DFT results

missing oxygen atom near the interface of o-HfO2(100) on a-Al2O3, 5.8 Å into the orthorhombic HfO2 from interface 2, at a site bonded to 3 Hf by TASK (remark: one site in one model; the same calculation in HSE06 missed its lab check) => (+2/+1) charge transition level above the VBM of orthorhombic HfO2 3.25 eV, (+1/0) charge transition level above the VBM of orthorhombic HfO2 3.77 eV, (0/-2) charge transition level above the VBM of orthorhombic HfO2 5.02 eV
interstitial H near the interface of orthorhombic HfO2(100) on amorphous SiO2, 1.0 Å into the amorphous SiO2 from interface 2, bonded to 1 O at charge +1, bonded to 1 Hf + 1 Si at charge -1 by HSE06 (remark: one site in one model; a metastable level; the H stays a proton, with its electrons on the stack's own atoms; this method missed its lab check) => (+1/0) charge transition level above the VBM of orthorhombic HfO2 5.50 eV, trap depth ε(+1/0) below the o-HfO2 CBM 0.53 eV, thermodynamic transition level ε(+1/0) relative to the valence band maximum of amorphous SiO2 5.94 eV, (+1/0) charge transition level below the CBM of amorphous SiO2 1.53 eV, (0/-1) charge transition level above the VBM of orthorhombic HfO2 3.58 eV, trap depth ε(0/-1) below the o-HfO2 CBM 2.45 eV